Simulation summary

rev-vdW-DF2 run on MoSn₂S₃Se₃ (space group P3m1) (remark: doubtful) finished: D(E) averaged from about 0.2 eV below to about 0.2 eV above E_F = 0.210 states/eV per atom